Calculated properties

With r2SCAN+rVV10 with HSE06 band edges, we obtain for a cubic InSb(110)/zircon-type HfSiO4(101) junction a valence band offset ΔEv (positive if lower in HfSiO4) of 3.23 eV and a conduction band offset ΔEc (positive if lower in HfSiO4) of -3.97 eV.